DFT results

H at an O vacancy site in amorphous In Ti oxide with In and Ti in the atomic ratio 5:1, charge state -1, H bonded to Ti (1.75 Å) and In (1.94 Å), closest O 2.15 Å away from H
functional: r2SCAN
remark: a learned potential made the glass; this method's wavenumbers just missed their lab check
highest H vibrational frequency in the harmonic approximation: 1668 1/cm
QB(H): -0.50 e

bare Ir(111), band of the rock of CH3 bonded to N (the 3rd highest in wavenumber of 3 such; one mode per cell) at the reacting site before the step SiMe3* → SiMe2* + Me* (earlier: SiMe3(NMe2) dissociates at its bond to NMe2), 1.0 nm² cell
functional: r2SCAN+rVV10
remark: such values missed their lab check in r2SCAN+rVV10
harmonic frequency: 1072 1/cm
harmonic wavenumber after deuteration (H → D): 826 1/cm